Computed values

1. AuCuIn₄(101) (space group No. 123), film 7.4 angstroms in thickness: EV93 work function 3.4 eV
2. NiRu(11-20) (space group No. 156), film 6.6 angstroms in thickness: HSEsol work function 4.6 eV